DFT results

Crystal  Symmetry  Method  Result
CaPtAg  Imma  r2SCAN  ε_2 at 3 eV excluding the intraband (Drude) term 9.9; ε_2 at 5 eV excluding the intraband (Drude) term 4.7
TaNb12Sb3  Pmmm  r2SCAN  ε_2 at 0.5 eV excluding the intraband (Drude) term 110; ε_2 at 0.75 eV excluding the intraband (Drude) term 79; ε_2 at 1 eV excluding the intraband (Drude) term 59; ε_2 at 1.25 eV excluding the intraband (Drude) term 48; ε_2 at 1.5 eV excluding the intraband (Drude) term 40; ε_2 at 2 eV excluding the intraband (Drude) term 27